Simulation summary

When TiW₃Al₂C₂ (P3m1) is calculated with PET-OMat-S (machine-learned potential), the elastic constant C44 is 118.5 GPa, the Poisson's ratio (Hill average) is 0.269, the longitudinal speed of sound in a polycrystal is 5.532 km/s, the transverse speed of sound in a polycrystal is 3.111 km/s and the elastic Debye temperature is 432.9 K.